Calculated properties

Y4Ni3Ga (Pmm2) | WC | density of states within about 0.4 eV of the Fermi level 0.791 states/eV per atom
(110)-oriented tetragonal Sc5AuAl4 surface (P4/mmm), 9.5 Å thick film | r²SCAN | density of states within about 0.2 eV of the Fermi level 0.695 states/eV per atom
NaCl-type gallium nitride | HSE | theoretical widest gap near the Fermi level 1.898 eV | theoretical gap between filled and empty levels 1.898 eV [measured: GaN (wurtzite, P63mc): band gap 3.39 eV (298 K)]
tetragonal Y2Zn2Al (P4/mbm) | HSE | density of states within about 0.4 eV of the Fermi level 0.646 states/eV per atom
(110)-oriented tetragonal MoNiAu2 surface (P4mm), 3.9 Å thick film | r²SCAN | theoretical band gap 0.00 eV
YNi4Sb2 (P42/mnm), (100) surface, 11.1 Å film | GGA-PBEsol | surface energy 1.34 J/m2
triclinic PbSn2ZnSe3S (P1) | BEEF-vdW (remark: doubtful: it includes the strain energy of another functional's geometry) | energy of mixing from PbSn2ZnS4 and PbSn2ZnSe4 in the Cm structure 6.170 meV/atom
triclinic ordered In0.25Ga0.75SeTe (P1) | HSE | electron effective mass 0.25 m_e
CdHgZn8S2Te8 (Cm) | r²SCAN | mean distance from Hg to its 4 nearest neighbours 2.779 Å | mean distance from Cd to its 4 nearest neighbours 2.768 Å
monoclinic LaAlSe3 (C2/m) | r²SCAN | lattice constant a 12.77 Å | lattice constant b 9.236 Å | lattice constant c 4.517 Å
monoclinic AlGa2Si3P3 (Cm) | GGA-PBEsol | Vickers hardness (empirical estimate) 8.032 GPa | longitudinal speed of sound in a polycrystal 7.087 km/s | transverse speed of sound in a polycrystal 4.115 km/s | elastic Debye temperature 499.3 K
monoclinic CoFCl (P21/m), nanosheet, 2-layer slab | sX-LDA | magnetic moment 1.00 μB/atom